α-cristobalite SiO2(101) with 4.9 single silanols per nm², band of the C-H stretch of CH bonded to two C and Ir (mixed with the antisymmetric C-H stretch of CH2 bonded to two C; 5 modes per cell) at the reacting site after the step O-H* + Ir(EtCp)(cod) → O-Ir(cod)* + EtCpH (cod = 1,5-cyclooctadiene), 1.6 nm² cell by rev-vdW-DF2 (remark: such values missed their lab check in r2SCAN+rVV10; the product may have lower forms) → harmonic wavenumber (intensity-weighted mean) 2976 cm-1